{"compound": "Ir7Ce2", "space_group": "R-3m, #166", "method": "r2SCAN meta-GGA", "states at the Fermi level [per eV per atom]": 0.90}
{"compound": "Sn3SbSe2", "space_group": "Pnma, #62", "method": "r²SCAN+rVV10", "states at Fermi level with spin-orbit coupling [per eV per atom]": 0.34}
{"compound": "NaAs", "space_group": "P21/c, #14", "method": "r²SCAN shifted to the HSE06 gap", "refractive index at 589 nm (at 18° from c)": 3.37, "refractive index at 589 nm (at 45° from a)": 3.47, "refractive index at 589 nm (along b)": 3.84}
{"compound": "SnHgYb", "space_group": "P63mc, #186", "method": "r2SCAN meta-GGA", "permittivity at 633 nm (ε1)": 23, "permittivity at 633 nm (ε2)": 24}
{"compound": "Cs2Pd(N3)4", "space_group": "P21/c", "method": "r²SCAN + spin-orbit coupling", "valence spin splitting [meV]": 0.00, "valence spin splitting coefficient α [eV Å]": 0.00, "conduction spin splitting [meV]": 0.00, "conduction spin splitting coefficient α [eV Å]": 0.00}
{"compound": "C12H20N14Ni", "space_group": "P-1, #2", "method": "HSE06 hybrid DFT", "theoretical band gap [eV]": 3.31}
{"compound": "RuTa3Se8", "space_group": "Imm2", "method": "HSE06 hybrid DFT", "theoretical band gap [eV]": 0.00}
{"compound": "C15H10KNO5", "space_group": "P21, #4", "method": "r²SCAN+rVV10", "electrons per atom (filled shells, N 2p)": 3.5, "band centre from the valence band top (filled shells, N 2p) [eV]": -5.95, "electrons per atom (filled shells, H 1s)": 0.7, "band centre from the valence band top (filled shells, H 1s) [eV]": -5.64}
{"compound": "Ir2FeCr", "space_group": "P4/mmm, #123", "method": "r2SCAN meta-GGA", "electrons per atom (filled shells, Cr 3d)": 4.9, "band centre from the Fermi level (filled shells, Cr 3d) [eV]": -2.19, "electrons per atom (filled shells, Fe 3d)": 6.5, "band centre from the Fermi level (filled shells, Fe 3d) [eV]": -3.76, "electrons per atom (filled shells, Ir 5d)": 8.0, "band centre from the Fermi level (filled shells, Ir 5d) [eV]": -3.41}
{"compound": "Cr2CuCaBa2F14", "space_group": "C2/c, #15", "method": "r²SCAN+U", "mean Bader charge (Ba) [e]": 1.77, "mean Bader charge (Ca) [e]": 1.70, "mean Bader charge (Cu) [e]": 1.45, "mean Bader charge (Cr) [e]": 2.04, "mean Bader charge (F) [e]": -0.77}
{"compound": "Sr2Ca(BO3)2", "space_group": "C2/m", "method": "r2SCAN meta-GGA", "mean Bader charge (Sr) [e]": 1.64, "mean Bader charge (Ca) [e]": 1.59, "mean Bader charge (B) [e]": 2.39, "mean Bader charge (O) [e]": -1.61}
{"compound": "CGT (CrGeTe3)", "space_group": "R-3, #148", "method": "r²SCAN+rVV10", "mean Bader basin volume (Cr) [Å³]": 12.7, "mean Bader basin volume (Ge) [Å³]": 19.7, "mean Bader basin volume (Te) [Å³]": 36.4}